Calculated properties

Q: What does HSE06 hybrid DFT give for As₄Fe in C2/m, #12?
A: The theoretical band gap is 0.68 eV.

Q: What does HSE06 hybrid DFT give for C₂Ge₃(110) in Imm2, #44 (11.4-Å-thick slab)?
A: The theoretical band gap is 0.59 eV.

Task: estimate the HISS result for GeIrP(110) in Pmn2₁, #31 (10.1-Å-thick slab).
Answer: theoretical band gap 0.00 eV

Task: estimate the r2SCAN+rVV10 result for the (10-11) surface of Y2Ni2Se in R-3m (13.4 Å film).
Answer: theoretical band gap 0.00 eV